At the B3LYP-D4/C-PCM with 12 explicit outer waters level, [Ga(C<sub>2</sub>O<sub>4</sub>)<sub>3</sub>]3− in water (octahedral, singlet, ligand bound by 6 carboxyl O; ligand, in any protonation state: oxalate) shows a mean gallium–carboxyl oxygen bond length of 1.989 Å, a n<sub>HB</sub> donated to outer-shell waters of 0.00 and a total number of HBs accepted from the outer solvating waters of 11.